Calculated properties

vdW-DF run on Sr2P (11-20) (No. 166), film thickness 8.9 Å finished: workfunction = 1.82 eV
DFT (r2SCAN) run on Be12Pd (No. 139), neutral H at an interstitial site (H_i), 52-atom simulation cell finished: near-Fermi-level density of states (DOS, window half-width ≈ 0.4 eV) = 0.144 states/eV per atom